With DFT-LDA, we obtain for a neutral S antisite on the Se site ($\mathrm{S_{Se}}$) (site 3 of 3) in In$_8$Te$_3$Se$_3$S$_2$ (Pm, monoclinic) (supercell size: 32 atoms, reference: pure elements) (remark: doubtful: it includes the strain energy of another functional's geometry) a ΔE$_f$ of -0.22 eV. Calculations on a neutral Cu-on-Zn antisite in Sr2CuZn2Sb3 (P63/mmc) (48-atom cell, from the pure elements) with HSE06 hybrid DFT (remark: doubtful: it includes the strain energy of another functional's geometry) yield a ΔE$_f$ of 0.39 eV. With optPBE-vdW, we obtain for a neutral Ac vacancy ($\mathrm{V_{Ac}}$) in AcAuAsH (P3m1, trigonal) (supercell size: 32 atoms, reference: pure elements) (remark: doubtful: it includes the strain energy of another functional's geometry) a ΔE$_f$ of 5.07 eV. With r²SCAN+SOC, we obtain for a neutral Ti vacancy (site 4 of 4) in Ti4WAl2C3 (R3m) (40-atom cell, from the pure elements) (remark: doubtful: it includes the strain energy of another functional's geometry) a ΔE$_f$ of 5.39 eV. Calculations on a neutral S vacancy ($\mathrm{V_{S}}$) (site 3 of 3) in Pt$_2$S$_3$ (R-3m, rhombohedral) (Pt-rich environment, 40 atoms per supercell) with rMS-RPBEl (remark: doubtful: it includes the strain energy of another functional's geometry) yield a ΔE$_f$ of 0.90 eV. Calculations on a neutral native Cl interstitial ($\mathrm{Cl_{i}}$) in Ti$_2$Cl$_3$Br$_3$ (P-62m, hexagonal) (supercell size: 24 atoms, reference: pure elements) with r²SCAN+rVV10 (remark: doubtful: it includes the strain energy of another functional's geometry) yield a ΔE$_f$ of 0.30 eV. Calculations on a neutral Ag antisite on the Na site ($\mathrm{Ag_{Na}}$) (site 1 of 2) in Na$_2$ScAgF$_6$ (R3, rhombohedral) (supercell size: 30 atoms, reference: pure elements) with HSE06 hybrid DFT (remark: doubtful: it includes the strain energy of another functional's geometry) yield a ΔE$_f$ of 3.81 eV. With DFT (PBEsol), we obtain for a neutral Al antisite on the Sb site ($\mathrm{Al_{Sb}}$) (site 1 of 2) in Al$_2$PSb (R3m, rhombohedral) (supercell size: 72 atoms, reference: pure elements) (remark: doubtful) a ΔE$_f$ of 1.83 eV. With r²SCAN+SOC, we obtain for a neutral Te vacancy (site 5 of 5) in Cd2Zn4SeTe5 (P1) (24-atom cell, from the pure elements) (remark: doubtful: it includes the strain energy of another functional's geometry) a ΔE$_f$ of 2.78 eV. Calculations on a neutral Se vacancy (site 2 of 3) in Zn4SSe3 (Cm) (32-atom cell, from the pure elements) with HSE06 hybrid DFT (remark: doubtful: it includes the strain energy of another functional's geometry) yield a ΔE$_f$ of 3.59 eV. Calculations on a neutral Se interstitial in Cd3Hg2Se5 (Cm) (30-atom cell, from the pure elements) with HSE06 hybrid DFT yield a ΔE$_f$ of 1.54 eV. With PET-OMAD-S (machine-learned potential), we obtain for neutral interstitial B ($\mathrm{B_{i}}$) in Ti$_3$Ir (Fm-3m, cubic) (Ir-rich environment, 32 atoms per supercell) a ΔE$_f$ of 0.48 eV.